Calculated properties

At the rev-vdW-DF2 level, the surface step Cu(CH3)* + H* → Cu* + CH4* on the Cu(111) surface (remark: the saddle is only one stage's, and another may be higher; DFT didn't follow the whole path) shows a stretched Cu-C bond length in the TS geometry (bond breaking) of 1.98 Å, a forming C-H bond distance at the TS of 1.87 Å, an abs(ν_imag) at the TS, rigid slab of 672 1/cm, a net QTAIM charge on the adsorbate in the transition state of 0.11 e and a ZPE correction to the forward barrier of -0.04 eV.
According to rev-vdW-DF2, Cu(CH3C(CH2)CH3)* → Cu* + CH3C(CH2)CH3* on θ-CuAl2(001) (Al termination) (remark: the saddle has no imaginary mode on a rigid slab; the saddle is mainly another motion than the bond's breaking) has a stretched Cu-C bond length in the TS geometry (bond breaking) of 2.16 Å, a net QTAIM charge on the adsorbate in the transition state of -1.66 e and a ZPE correction to the forward barrier of -0.06 eV.